Simulation summary

- a-InGaZnO4 terminated by OH at an areal density of 6.9 nm⁻², band of the bend of OH bonded to Ga (the higher in wavenumber of 2 such; one mode per cell) at the reacting site after the step O-GaMe2* + H2O → O-GaMe(OH)* + CH4 (earlier: GaMe3 binds at O-H and loses Me as CH4), simulation cell of 1.2 nm²: r²SCAN+rVV10 (remark: not checked against measurements; one small patch, and a learned potential made the glass; the product may have lower forms) I_IR per cell (E ⊥ surface) 0.2 km/mol
- (101) surface of α-cristobalite SiO2 with 4.9 Q³ silanols/nm², band of the bend of OH bonded to Si (mixed with the Si-O stretch of OH bonded to Si; motion of the slab's own bonds; the higher in wavenumber of 2 such; 4 modes per cell) at the reacting site before the step O-SiMe3* + BCl3 → O-BCl2* + SiMe3Cl (earlier: SiMe3(NMe2) binds at O-H and loses NMe2 as HNMe2), simulation cell of 1.6 nm²: r²SCAN+rVV10 (remark: not checked against measurements) I_IR per cell (E ⊥ surface) 22 km/mol
- Mo(110) (clean), band of the antisymmetric Mo-C stretch of C bonded to Co, three Mo and O (the higher in wavenumber of 2 such; one mode per cell) at the reacting site after the step CoCp(CO)2 → Co(C5H5)(CO)* + CO*, simulation cell of 1.1 nm²: DFT-PBEsol (remark: not checked against measurements; the product may have lower forms) I_IR per cell (E ⊥ surface) 0.3 km/mol
- otherwise H-covered Si(110), band of the wag of H bonded to B and Ge (mixed with the rock of BH2 bonded to two Ge; twist of BH2 bonded to two Ge; one mode per cell) at the reacting site after the step B2H6(g) → BH3* + BH3(g) (at two bonded surface atoms (bare Ge and bare Ge)), 1.3 nm² cell: rev-vdW-DF2 (remark: not checked against measurements; the product may have lower forms) I_IR per cell (E ⊥ surface) 0.0 km/mol